Calculated properties

When ZrInTlCl6 (space group P-31c, No. 163) is calculated with r²SCAN+rVV10, the average Bader volume of Tl is 33.1 Å^3, the average Bader volume of In is 32.0 Å^3, the average Bader volume of Zr is 11.7 Å^3 and the average Bader volume of Cl is 33.3 Å^3.
When C20H18N4O4 (space group P-1, No. 2) is calculated with r²SCAN+rVV10, the effective mass of electrons at an angle of 24° to [110] is 0.75 m_0, the effective mass of electrons at an angle of 10° to [1−10] is 2.6 m_0 and the electron effective mass at 3° from the normal to the ab plane is 23 m_0.
When RhF3 (space group Fd-3m) is calculated with r2SCAN meta-GGA, the C11 is 85.8 GPa, the C12 is 31.9 GPa and the C44 is 34.9 GPa.
When SbS24I3 (space group R3m) is calculated with r²SCAN+rVV10, the shear modulus is 6.6 GPa, the modulus of elasticity is 16.5 GPa, the Poisson ratio (ν) is 0.26, the ρ is 2.74 g/cc, the incompressibility K is 10.9 GPa and the universal anisotropy index A^U is 0.33.